First-principles data

Calculations on a germanium-on-silicon substitution (Ge_{Si}) in 3C-SiC (F-43m, No. 216) (neutral, 1e20 defects/cm³) with PBEsol (partly with r²SCAN force constants) + T-matrix and Boltzmann transport (remark: the same calculation in r2SCAN missed its lab check; may not be converged in the phonon mesh) yield a lattice thermal conductivity (T = 300 K, boundary mean free path Λ_b = 20 nm) of 30.9 W/mK, a lattice thermal conductivity (T = 300 K, boundary mean free path Λ_b = 100 nm) of 70.0 W/mK and a lattice thermal conductivity (T = 300 K, boundary mean free path Λ_b = 1000 nm) of 124 W/mK.